Calculated properties

We ran RPBE on rescaled r2SCAN geometries on Br trapped at a vacancy of Al in RhAl in Pm-3m (remark: not checked against measurements; the small cell strains the interstitial, raising its energy) and found that its log10 of the vacancy concentration per host atom required to trap 50% of the Br at 100 °C is -72.0, its log10 of the vacancy concentration per host atom required to trap 50% of the Br at 400 °C is -39.9 and its log10 of the vacancy concentration per host atom required to trap 50% of the Br at 800 °C is -25.0.